Simulation summary

Formula	Case	Functional	Remark	A_iso(P-31) at the site of maximum spin density, q = +1 [MHz]
Si dangling bond (backed by two Si and one O) with P in place of the Si near the interface of HfO2 on Si(001)	distance from interface 2 0.6 Å, within Si, underside (001) face adjoining HfO2	HSE	one site in one model; this method missed its lab check	427.6
C dangling bond (backed by three C, a C on a Si site of the top layer) with P in place of the C near the interface of SiO2 on the polar faces of 4H-SiC (model 4)	1.1 Å deep in 4H-SiC, interface 1, Si-face (0001) 4H-SiC/SiO2	HSE	one site in one model; this method missed its lab check	990.6